Computed values

zinc-blende GaP [F-43m], As migration by the interstitial mechanism, path: the lowest for long-range travel, charge +1
functional: r2SCAN meta-GGA
remark: a rival form or path lies close; it may have changed its form; not checked against measurements
migration energy at -2% biaxial strain in the (001) plane for the most favorable orientation: 1.147 eV
activation energy for migration in the most favorable orientation, uniaxially stressed along [110] to -1% strain: 0.967 eV